{"compound": "Ca2ZrTiO6", "space_group": "P4mm, no. 99", "method": "DFT-r2SCAN", "remark": "doubtful: it includes the strain energy of another functional's geometry", "ΔH_f [eV/atom]": -3.45}
{"compound": "BiSbS3", "system": "sheet", "method": "DFT-PBE", "remark": "doubtful", "E_vac − E_CBM [eV]": 5.29}
{"compound": "EuFe4Ga4Al4", "space_group": "I4/mmm, no. 139", "method": "PBE+U", "a-axis length [Å]": 8.846, "lattice constant c [Å]": 5.014}
{"compound": "InAlTe3", "space_group": "R-3, no. 148", "method": "PET-OMAD-S (machine-learned potential)", "G_VRH [GPa]": 12.26, "VRH-averaged elastic modulus E [GPa]": 34.06, "elastic stiffness constant C11 [GPa]": 77.78, "elastic stiffness constant C12 [GPa]": 45.03, "elastic stiffness constant C13 [GPa]": 35.75, "elastic stiffness constant C33 [GPa]": 73.06}
{"compound": "NbTi3C4", "space_group": "Pmmm", "system": "+2.4% biaxial strain in the (001) plane, other dimensions held", "method": "r2SCAN+rVV10", "remark": "doubtful: the k-mesh, or the interpolation on it, may be too coarse", "density of states N(E) averaged over approximately E_F ± 0.2 eV [states/eV per atom]": 0.233}
{"compound": "Cs4SnS4", "space_group": "P-43m", "method": "DFT-PBE", "remark": "doubtful", "m_h* (harmonic average over directions) [m_e]": 3.316}
{"compound": "Ge5Si9", "space_group": "R3m, no. 160", "system": "+3% isotropic strain within the (10-10) plane", "method": "DFT-PBE", "lattice constant c [Å]": 69.44, "calculated density [g/cm^3]": 3.241, "⟨d_NN⟩ [Å]": 2.417, "shortest Si–neighbor distance in the first coordination shell [Å]": 2.401, "d_max from Si to its first coordination shell [Å]": 2.490, "out-of-plane strain normal to (10-10) [%]": -1.286}
{"compound": "Zn2SSe", "space_group": "P3m1", "method": "DFT-PBE", "volume [Å3/atom]": 21.8}